crystal  symmetry  case  method  DMFT magnetic-ion character of the band-edge states (lesser of the two edge values, 0 if there is no gap or a broad band defines it) [%]
C2CoFeLu2  P-4m2  double counting: fixed, bands: r2scan, kelvin: 600  r2SCAN+DMFT at 600 K with a fixed double counting  0.00